First-principles data

Ta3Fe on a-HfSiO4
functional: r²SCAN
remark: a learned potential made the glass
work function of the parted electrode: 3.76 eV
unrelaxed work of separation: 2.36 J/m²

NbTa on a-ZrO2
functional: r²SCAN
remark: a learned potential made the glass
work function of the parted electrode: 3.94 eV
unrelaxed work of separation: 3.49 J/m²

CrRu on a-Al2O3
functional: r²SCAN
remark: a learned potential made the glass
work function of the parted electrode: 4.19 eV
unrelaxed work of separation: 2.08 J/m²

Lu3Pt on amorphous HfSiO4
functional: r²SCAN
remark: a learned potential made the glass
work function of the parted electrode: 2.98 eV
unrelaxed work of separation: 2.80 J/m²

Sb3Mo on amorphous HfSiO4
functional: r²SCAN
remark: a learned potential made the glass
work function of the parted electrode: 4.39 eV
unrelaxed work of separation: 0.167 J/m²

RhTi on a-Al2O3
functional: r²SCAN
remark: a learned potential made the glass
work function of the parted electrode: 3.75 eV
unrelaxed work of separation: 2.61 J/m²

V on a-HfO2
functional: r²SCAN
remark: a learned potential made the glass
work function of the parted electrode: 3.89 eV
unrelaxed work of separation: 3.44 J/m²

Tl3Co on a-HfO2
functional: r²SCAN
remark: a learned potential made the glass
work function of the parted electrode: 3.49 eV
unrelaxed work of separation: 0.357 J/m²

HfMn on a-Al2O3
functional: r²SCAN
remark: a learned potential made the glass
work function of the parted electrode: 3.45 eV
unrelaxed work of separation: 3.47 J/m²

Tl on a-Al2O3
functional: r²SCAN
remark: a learned potential made the glass
work function of the parted electrode: 3.44 eV
unrelaxed work of separation: 0.296 J/m²

Nb3Al on a-ZrO2
functional: r²SCAN
remark: a learned potential made the glass
work function of the parted electrode: 3.92 eV
unrelaxed work of separation: 2.71 J/m²

MoPt on a-HfO2
functional: r²SCAN
remark: a learned potential made the glass
work function of the parted electrode: 4.32 eV
unrelaxed work of separation: 2.44 J/m²